DFT results

- H_i in low-density a-InGaZnO4 (ρ = 4.75 g/cm³): DD-PBE0 + transition-state theory with r2SCAN prefactors (remark: a learned potential made the glass; the activation energy is too high, to judge by measurements) standard deviation over samples of the activation energy of the defect's diffusivity (charge +1, 100 to 400 °C) 0.23 eV